formula, space group, theory, result
orthorhombic Zr3MnRh2, "Cmmm, orthorhombic", r2SCAN meta-GGA, Curie temperature 777 K; spin wave stiffness 639 meV Å²; exchange stiffness 5.7 pJ/m
trigonal Mn2AlO6, "P-31m, trigonal", r2SCAN meta-GGA, Curie temperature 180 K; mean field temperature 219 K; Curie Weiss temperature 219 K; magnon bandwidth 75 meV; spin wave stiffness 232 meV Å²; exchange stiffness 5.7 pJ/m
tetragonal Ti2PdSn, "I4/mmm, tetragonal", r2SCAN meta-GGA, Curie temperature 211 K
rhombohedral Sr2Eu(PO4)2, "R-3m, rhombohedral", r2SCAN+U, Curie temperature 0.39 K; mean field temperature 0.59 K; Curie Weiss temperature 0.59 K; magnon bandwidth 0.064 meV; spin wave stiffness 0.16 meV Å²; exchange stiffness 0.00 pJ/m
rhombohedral IrPtCu2, "R-3m, rhombohedral", r2SCAN meta-GGA, Curie temperature 88 K; mean field temperature 128 K; Curie Weiss temperature 128 K
trigonal Cs3NaCd2F9, "P-3m1, trigonal", r2SCAN meta-GGA, Curie temperature 85 K; spin wave stiffness 458 meV Å²; exchange stiffness 0.69 pJ/m
SrPd2O4, I41/a, r2SCAN meta-GGA, Curie temperature 280 K
cubic ordered Zr0.5Ti0.5Ta, "F-43m, cubic", r2SCAN meta-GGA, Curie temperature 490 K; mean field temperature 668 K; Curie Weiss temperature 382 K; spin wave stiffness 584 meV Å²; exchange stiffness 4.4 pJ/m